{"compound": "a free-standing (101) film of 8 cation layers cut from polar orthorhombic (Pca21) ZrO2", "system": "polar axis c, with 3 H2O taken up on each face per 37 Å² cell", "method": "one-shot HSE06 on r²SCAN+rVV10 orbitals and geometries", "remark": "not checked against measurements; it may have no barrier to the lower form; sensitive to the arrangement of H; only metastable; the k-mesh can miss a band edge", "ionization potential (IP) on the positive-polarization side [eV]": 5.17, "ionisation energy I of the surface with negative bound charge [eV]": 7.65, "depth of the conduction band minimum below the vacuum level of the positive polar face [eV]": 0.96, "χ (P⁻ surface) [eV]": 3.45, "computed Eg (counting any surface states) [eV]": 4.20}
{"compound": "O₂* → 2 O* on Si-terminated IrSi(011) (b < a < c setting)", "method": "optB88-vdW//rev-vdW-DF2", "remark": "the same calculation in rev-vdW-DF2 missed its lab check; it probably has a faster way to split; the top lies below the separated reactants or products", "activation energy (Ea) relative to the adsorbed reactant state [eV]": -0.01, "transition-state level on the energy profile, with the gas-phase reactant as zero [eV]": -2.36}
{"compound": "A-type La₂O₃", "system": "(Sn_La + V_La) complex, in the most stable geometry along its diffusion pathway", "method": "DFT (r2SCAN)", "remark": "a rival form or path lies close; depends on the cell's size; not checked against measurements", "V_rel (q = -2, EF = VBM) [Å^3]": -0.7, "trace of the relaxation volume tensor for q = -2, EF at the CBM [Å^3]": -1.3}
{"compound": "bare Co(0001) surface", "system": "surface Co atom (bonded to 9 Co, and to 2 C and Mo of the adsorbate; 0.1 Å above the adsorbate-free surface's top heavy atom) beside reacted Mo(CO)6 (split into C5MoO5 (on Co) and CO (on Co)), adsorption density 1.19 nm⁻²", "method": "r²SCAN on r²SCAN+rVV10 geometries", "remark": "other products may be lower", "ground-state partial charge on Co from Bader analysis [e]": 0.11, "Bader charge of Co with the core hole (hole charge included) [e]": 0.01, "ground-state spin moment localized on Co [μ_B]": 1.48, "m_spin at the Co site (core hole present) [μ_B]": 0.25}